DFT results

low-density amorphous InGaZnO$_4$ (4.75 g/cm³), Ga atom (bonded to 4 O at 1.80 to 1.88 Å), pristine, quenched model 3; r2SCAN with semicore states (remark: such values missed their lab check; a learned potential made the glass); ⁷¹Ga QCC (C_Q) -13.3 MHz